Calculated properties

[PBEsol] rutile (101) TiO2/HfO2 SL, monoclinic Pc, 3:1 cation planes per period, zero-stress geometry, ideal rutile frame (remark: not checked against measurements; the rutile cell can't hold a distortion that may lower it; functionals disagree on whether it's polar; undoped rutile TiO2 comes out much too soft): mean polar displacement of Ti along a = 0.068 Å, mean polar displacement of Ti along b = 0.000 Å, mean polar displacement of Ti along c = 0.043 Å
[LDA] rutile TiO2 with 4 interstitial H and 1 Ti vacancy in 16 formula units, energetically most favorable arrangement found, stress-free (P1), referred to the ideal rutile cell with a ≤ b (remark: not checked against measurements; the rutile cell can't hold a distortion that may lower it; undoped rutile TiO2 comes out much too soft; includes local shifts around the defects): mean polar displacement of Ti along a = 0.027 Å, mean polar displacement of Ti along b = 0.015 Å, mean polar displacement of Ti along c = 0.027 Å
[PBEsol] anatase polymorph of TiO2 with 3 Sb and 1 Li incorporated substitutionally at Ti sites for every 16 formula units, lowest in energy of the arrangements tried, cell shape and volume relaxed, space group C2, parent anatase cell axes with a ≤ b (remark: not checked against measurements; includes local shifts around the defects): mean polar displacement of Ti along a = 0.007 Å, mean polar displacement of Ti along b = 0.007 Å, mean polar displacement of Ti along c = 0.000 Å, ionic polarization from formal charges = 0.8 μC/cm²
[PBEsol] SrTiO3-based perovskite alloy with 3 Nd on the Sr sublattice and 3 Al on the Ti sublattice per 8 formula units, SG P1, 1 SQS cell, unstressed, pc axes a ≤ b ≤ c (remark: not checked against measurements; omits the quantum motion that keeps real SrTiO3 non-polar; includes local shifts around the defects): mean polar displacement of Ti along a = 0.002 Å, mean polar displacement of Ti along b = 0.006 Å, mean polar displacement of Ti along c = 0.005 Å
[PBEsol] perovskite BaTiO3 with 2 Na for Ba and 2 Ta for Ti in 8 formula units, one quasi-random cell, stress-free, space group Cm, pseudocubic axes a ≤ b ≤ c (remark: not checked against measurements; includes local shifts around the defects): mean polar displacement of Ti along a = 0.079 Å, mean polar displacement of Ti along b = 0.079 Å, mean polar displacement of Ti along c = 0.145 Å
[LDA] SrTiO3-based perovskite alloy with 2 Na on the Sr sublattice and 2 Nb on the Ti sublattice per 8 formula units, single SQS, zero stress, space group Cm, pseudocubic a ≤ b ≤ c (remark: not checked against measurements; functionals give different space groups; omits the quantum motion that keeps real SrTiO3 non-polar; includes local shifts around the defects): mean polar displacement of Ti along a = 0.069 Å, mean polar displacement of Ti along b = 0.054 Å, mean polar displacement of Ti along c = 0.054 Å
[PBEsol] anatase polymorph of TiO2 with 2 In and 1 Mo incorporated substitutionally at Ti sites for every 16 formula units, lowest in energy of the arrangements tried, cell shape and volume relaxed, space group C2, parent anatase cell axes with a ≤ b (remark: not checked against measurements; functionals disagree on whether it's polar; includes local shifts around the defects): mean polar displacement of Ti along a = 0.009 Å, mean polar displacement of Ti along b = 0.009 Å, mean polar displacement of Ti along c = 0.000 Å
[PBEsol] perovskite-type BaTiO3 co-doped on the Ti sublattice with 1 Sc and 1 Nb per 8 formula units, most favorable arrangement found, cell and ions relaxed, space group Cm (No. 8), referred to pseudo-cubic axes a ≤ b ≤ c (remark: not checked against measurements; includes local shifts around the defects): mean polar displacement of Ti along a = 0.076 Å, mean polar displacement of Ti along b = 0.076 Å, mean polar displacement of Ti along c = 0.142 Å
[LDA] (Lu + Ta)-doped rutile TiO2 (16-f.u. cell, Ti sites substituted with 1 Lu and 1 Ta), lowest-energy config. found, stress = 0, SG Cm, ideal rutile axes, a ≤ b (remark: not checked against measurements; the rutile cell can't hold a distortion that may lower it; functionals disagree on how polar it is; undoped rutile TiO2 comes out much too soft; includes local shifts around the defects): mean polar displacement of Ti along a = 0.006 Å, mean polar displacement of Ti along b = 0.006 Å, mean polar displacement of Ti along c = 0.006 Å